First-principles data

compound & space group & functional & result \\
\hline
Ag$_{2}$LiNbS$_{2}$Se$_{2}$ & No. 3 & DFT-HSE06 & average volume per atom 29 Å^3/atom \\
Hg$_{3}$MgS$_{4}$ & No. 115 & PET-MAD-S 1.6 (machine-learned potential) & enthalpy of formation -0.6 eV atom⁻¹ \\